Computed values

Crystal	System	Functional	Remark	Shortest O_ads–W_surf bond distance [Å]
MeSO3H adsorbed on bare W(110)	molecular adsorption, coverage 0.88 nm⁻²	vdW-DF2	at best metastable, as a reacted form is lower in r2SCAN+rVV10	2.31